crystal; symmetry; case; functional; result
Hf2ZrNbN3; R3m; -; PET-OMat-S (machine-learned potential); lowest optical-branch frequency at the BZ center (negative for an imaginary mode) 67.37 cm⁻¹
TiAl; Pmma; (010) surface, 5.8 Å film; r²SCAN; density of states within about 0.2 eV of the Fermi energy 1.336 states/eV per atom